Computed values

Crystal  Symmetry  Case  Functional  Remark  Surface energy γ [J/m^2]
AgAl5  P-3m1  (10-10) surface, 12.4 Å film  DFT (LDA)  doubtful: it includes the strain energy of another functional's geometry  1.08